Calculated properties

Bi2Se3 (R-3m) by HSE06+D3 => calculated least direct gap 0.58 eV, density 7.98 g/cm³, energy above competing phases -63 meV/atom; vs experimental value: band gap 0.27 eV (tetradymite, 298 K), density 7.5 g/cm³